Within PET-OMat-S (machine-learned potential), LaTi2Si4 in I4/mmm is found to have a formation energy from the elements of -0.54 eV per atom.
Within MS2, Ti₃AsN₂ in P6₃/mmc (remark: doubtful: it includes the strain energy of another functional's geometry) is found to have a formation energy from the elements of -1.49 eV per atom.
Within DFT-r2SCAN, Na3AgF3Br in Pm-3m is found to have a formation energy from the elements of -2.03 eV per atom.
Within rVV10, Sn₂Zr₃S₅Se₅ in P3m1 is found to have a formation energy from the elements of -1.06 eV per atom.